Calculated properties

1. CoNiPt2 (Pmmm): DFT-r2SCAN Co 3d electron count per atom (filled states) 7.6, occupied Co 3d band centre relative to EF -2.83 eV, Ni 3d electron count per atom (filled states) 8.7, occupied Ni 3d band centre relative to EF -2.08 eV, Pt 5d electron count per atom (filled states) 9.0, occupied Pt 5d band centre relative to EF -3.75 eV
2. La3PtRh (P2_1/m): DFT-r2SCAN NN La–Rh separation 2.71 Å, NN La–Pt separation 3.07 Å
3. Fe2MnZn (P4/mmm): DFT-r2SCAN average Bader volume of Mn 12.6 Å³, average Bader volume of Fe 13.1 Å³, average Bader volume of Zn 13.0 Å³
4. Ca3Bi4 (Cmcm): r2SCAN+rVV10 average Bader volume of Ca 15.9 Å³, average Bader volume of Bi 43.9 Å³
5. RhIrZnSi (F-43m): DFT-r2SCAN elastic stiffness C11 310 GPa, elastic stiffness C12 222 GPa, elastic stiffness C44 78.4 GPa
6. C14H12F12I2N2 (P-1): r2SCAN+rVV10 shifted to the HSE06 gap refractive index in the long-wavelength limit 1.62, high-frequency dielectric constant 2.63, optical constant n at 589 nm 1.64, birefringence Δn at long wavelengths 0.211, birefringence at 589 nm 0.230, Abbe number 44
7. ordered Rb0.5K0.5TlTe (P-3m1): r2SCAN+rVV10 average QTAIM charge of Rb 0.77 e, average QTAIM charge of K 0.78 e, average QTAIM charge of Tl 0.27 e, average QTAIM charge of Te -1.05 e
8. C10H17NO (P-1): r2SCAN+rVV10 me* (DOS) 12 m0, conduction-band effective DOS at 300 K 1e+21 per cm³, energy separation between the two lowest conduction bands 0.02 eV, hole effective mass 5.6 m0, hole DOS effective mass 8.7 m0, effective DOS Nv (T = 300 K) 6.5e+20 per cm³